Computed values

BaS in P63/mmc by r2SCAN meta-GGA -> energy of formation -2.39 eV/atom; vs experiment: BaS (Fm-3m): formation enthalpy = -110 kcal/mol (298 K)